[HSE06] CaPRu (1 0 1) (P4/nmm, No. 129), 10.4 Å film (remark: doubtful: the cells may differ in a second way, such as a distortion that only some of them made, so their differences needn't come from the stated change): work function φ = 3.3 eV